hexagonal MgY2GeS6 [P-6m2] / DFT-LDA / cell volume per atom 22.3 Å³ per atom
orthorhombic barium iron niobate [Amm2], -0.5% isotropic strain within the (001) plane / DFT (PBE) / net magnetic moment μ 0.43 μ_B/atom
rhombohedral SrAg4Sb2 [R-3m], at the lattice parameters of SrAg4Bi2 / DFT (PBE) / mean nearest-neighbor separation 2.951 Å / average distance from the Sb site to its 10 nearest neighbors 3.164 Å
hexagonal MgCu2TiO4 [P-6m2] / DFT (PBE) / unit cell dimension a 3.536 Å / cell parameter along the c axis 8.577 Å / crystal density 4.706 g/cc / mean nearest-neighbor separation 2.016 Å